Compound	Symmetry	Method	Remark	Elastic Debye temperature [K]
In3P2As	Imm2, no. 44	PET-MAD-S 1.6+D3(BJ) (machine-learned potential)	-	261.7
As2FeAlO6	R3m, no. 160	PET-OMat-S (machine-learned potential)	-	390.6
CaEu	P-6m2, no. 187	PBE	-	140.2
CsRbMg2Br3I3	P-6m2, no. 187	BLYP+D3	-	156.9
Li2CuVS4	P-42m, no. 111	PBEsol	-	225.5
HfNbN2	P-6m2	PBE	-	567.9
Sr4Al2TaNbO12	I4/mmm, no. 139	SevenNet-0 (machine-learned potential)	-	592.1
TiMoSi2	P-6m2	PBEsol	-	535.3
ScLaBiFeO6	R3, no. 146	r2SCAN	not the ground state	426.4
ordered Si0.5Sn0.25Ge0.25	P-4m2, no. 115	PET-OMAD-S (machine-learned potential)	-	334.6
L12 Pd3Pt	-	SevenNet-0 (machine-learned potential)	-	247.2
RbCd3HgAs3	Pmm2, no. 25	MACE-MPA-0 (machine-learned potential)	-	126.7
HfZrTiSiO8	P2, no. 3	SevenNet-0 (machine-learned potential)	-	431.5
Sr2PbAl3Ge3H3	R3, no. 146	PET-MAD-S 1.6 (machine-learned potential)	-	309.2
CsRbPdCl6	F-43m	MACE-MPA-0 (machine-learned potential)	-	137.8
CsAg2Cl2Br	P21/m	PBEsol	-	106.8
Hg7Se2Te5	Cm, no. 8	MACE-MPA-0+D3(BJ) (machine-learned potential)	-	129.7
YScP2O8	I-4m2, no. 119	SevenNet-0 (machine-learned potential)	-	582.0
Au2Ag3Pd3In2	Pm	SevenNet-l3i5 (machine-learned potential)	-	184.2
ordered Sc0.25In0.75N	Pm-3m, no. 221	PBEsol	-	544.1
AlIn5As6	Cm, no. 8	PBEsol	doubtful	235.6
MgZnSiGeO6	R3	SevenNet-0 (machine-learned potential)	-	597.9
Zn3HgTe4	P-43m	PBEsol	-	193.6
CaAg	R-3m, no. 166	r2SCAN	-	210.2
Hf2PtNiGe2	R3m, no. 160	PBEsol	-	318.5
NaLiCl2	P4/mmm	PET-OMat-S (machine-learned potential)	-	345.6
Ag2SbPS6	Cm, no. 8	PET-MAD-S 1.6 (machine-learned potential)	-	162.8
Cd2SnGeO6	R3	PBEsol	-	482.8
BaSrSi4	C2221	PBE	-	335.0
MgSn2Br6	P-31m, no. 162	PBEsol	-	166.7
ZnPb3	Pm-3m	MACE-MPA-0 (machine-learned potential)	-	98.43
CaSc2Te2Se2	P2/m, no. 10	PET-OMat-S+D3(BJ) (machine-learned potential)	-	268.6